monoclinic HfO₂(010) slab contacted on both sides by TiN(001), with a surplus of 7.5 O atoms nm⁻², Ti atom (bonded to 5 N at 2.02 to 2.17 Å and 1 O at 2.15 Å; bonded to the added O; 4.4 Å into the electrode from the electrode's other outer plane) at O on N's site (4.4 Å into the electrode from the electrode's outer plane) in a stack by LAK ΔSCF on r²SCAN geometries (remark: atoms' shifts narrowly missed their lab check; one small model of the interface) => ΔE_B(Ti 2p) relative to the same atom in the defect-free system 0.06 eV
β-Si3N4 (space group P63/m), C on Si's site next to Ti on Si's site, charge -2, atom: Ti with 4 N at 1.91 to 2.03 Å and 1 C at 2.19 Å, part of the defect by PBEsol ΔSCF on r²SCAN geometries (remark: such values missed their lab check, which had only other elements; the ground state's spin is unsure) => Ti 2p core-level binding energy shift relative to substitutional Ti on the Si site in charge state 0 -1.90 eV